[CCSD(T)//PBE0-D3(BJ)] gas-phase reaction AlMe2(OSiH3) → AlMe2 + OSiH3 (remark: not checked against measurements): enthalpy of bond dissociation at 298 K = 580.7 kJ mol⁻¹
[r2SCAN-D4//PBE0-D3(BJ)] gas-phase reaction WFCl5 → WCl5 + F (remark: spin-orbit coupling is treated only roughly): enthalpy of bond dissociation at 298 K = 400.9 kJ mol⁻¹